According to r2SCAN+rVV10, the ligand transfer F* + HI → I* + HF, which hands I to the added Zr atom (originally bonded to 6 F) on β-ZrF4(100) with one added ZrF4 unit (1.54 nm² cell) has a Bader charge of the reacting Zr atom at the transition state of 2.81 e, a Bader charge of the reacting F atom at the transition state of -0.69 e, a Bader charge of the reacting H atom at the transition state of 0.35 e and a Bader charge of the reacting I atom at the transition state of -0.28 e.